Calculated properties

r²SCAN predicts that Ga<sub>3</sub>AlP<sub>3</sub>Sb (Pmm2, #25) has a hole eff. mass (directional harmonic avg.) of 0.221 m₀.

GGA-PBEsol predicts that PbCd<sub>5</sub>Se<sub>3</sub>S<sub>2</sub>Te (Cm, #8) has a hole eff. mass (directional harmonic avg.) of 0.649 m₀ and an E<sub>mix</sub> (ref. PbCd<sub>5</sub>Se<sub>5</sub>Te and PbCd<sub>5</sub>S<sub>5</sub>Te, both Cm) of 5.881 meV/atom.

GGA-PBEsol gives Li<sub>4</sub>AlGa<sub>3</sub>O<sub>8</sub> (P1, #1) a hole eff. mass (directional harmonic avg.) of 1.227 m₀ and an E<sub>mix</sub> (ref. LiGaO<sub>2</sub> and LiAlO<sub>2</sub>, both Pna21) of 1.856 meV/atom.

GGA-PBE gives Sc4AlInN6 (Cmmm) (remark: doubtful) a hole eff. mass (directional harmonic avg.) of 0.504 m₀.

PBE+D3(BJ) predicts that Mo<sub>3</sub>Se<sub>5</sub>S (Cm, #8) has a hole eff. mass (directional harmonic avg.) of 0.857 m₀ and an E<sub>mix</sub> (ref. MoSe<sub>2</sub> and MoS<sub>2</sub>, both R3m) of 0.172 meV/atom.

r²SCAN gives a freestanding sheet of monoclinic InSe (4-layer slab) a hole eff. mass (directional harmonic avg.) of 0.942 m₀.

r²SCAN+D3(BJ) gives CdTeMoO<sub>6</sub> (P-42<sub>1</sub>m, #113) (remark: doubtful) a hole eff. mass (directional harmonic avg.) of 3.977 m₀.

GGA-PBEsol gives Hf<sub>2</sub>ZrSnO<sub>8</sub> (P1, #1) (remark: doubtful) a hole eff. mass (directional harmonic avg.) of 2.514 m₀.

DFT-LDA predicts that Y<sub>2</sub>ScIn<sub>3</sub>AlGaN<sub>8</sub> (Cm, #8) (remark: doubtful) has a hole eff. mass (directional harmonic avg.) of 0.571 m₀.

GGA-PBE gives Ti<sub>3</sub>VO<sub>8</sub> (Cm, #8) (remark: doubtful) a hole eff. mass (directional harmonic avg.) of 4.346 m₀.

GGA-PBEsol predicts that In2GaAl3SbAs5 (Cm) has a hole eff. mass (directional harmonic avg.) of 0.106 m₀ and an E<sub>mix</sub> (ref. In<sub>2</sub>GaAl<sub>3</sub>Sb<sub>6</sub> and In<sub>2</sub>GaAl<sub>3</sub>As<sub>6</sub>, both Cm) of 11.04 meV/atom.

GGA-PBEsol gives HfZrGeSi<sub>3</sub>N<sub>8</sub> (Pm, #6) (remark: doubtful) a hole eff. mass (directional harmonic avg.) of 1.411 m₀.

DFT-LDA gives GaAlO<sub>3</sub> (R32, #155) a hole eff. mass (directional harmonic avg.) of 1.555 m₀.

GGA-PBE gives SnGeSi<sub>4</sub> (P-1, #2) a hole eff. mass (directional harmonic avg.) of 0.165 m₀.

RPBE gives Rb<sub>2</sub>CaCdCl<sub>6</sub> (P4/mmm, #123) (remark: doubtful) a hole eff. mass (directional harmonic avg.) of 2.012 m₀.

DFT-LDA gives a freestanding sheet of ordered Sb<sub>2</sub>S<sub>1.5</sub>Te<sub>1.5</sub> (Cm, #8) (2-layer slab) (remark: doubtful: the gap is so narrow that the bands may be inverted) a hole eff. mass (directional harmonic avg.) of 0.405 m₀.